ωB97M-V//ωB97X-D3(BJ) predicts that gaseous Te(CF3)Cl (name: chloro(trifluoromethyl)tellurium) has a Te 5p component of the MO hosting the attached electron after geometry relaxation of the anion of 63 %, a Cl 3p component of the MO hosting the attached electron after geometry relaxation of the anion of 24 % and a root-mean-square radius of the excess electron's orbital at the optimized anion geometry of 2.0 Å.
ωB97M-V//ωB97X-D3(BJ) predicts that gaseous Te(SMe)2 (name: bis(methanethiolato)tellurium) has a Te 5p component of the MO hosting the attached electron after geometry relaxation of the anion of 48 %, a S 3p component of the MO hosting the attached electron after geometry relaxation of the anion of 43 % and a root-mean-square radius of the excess electron's orbital at the optimized anion geometry of 2.4 Å.